DFT results

## oxygen-deficient antipolar Pbca HfO₂ with cation fractions of 3.12% Al and 3.12% Sc compensated by vacancies at 1.56% of the oxygen positions, relaxed lattice parameters and positions (zero stress), one Hf₃₀AlScO₆₃ SQS, no configurational averaging
HSE06 on r2SCAN+rVV10 geometries results
remark: not checked against measurements
calculated VBM–CBM gap (counting any defect levels): 5.47 eV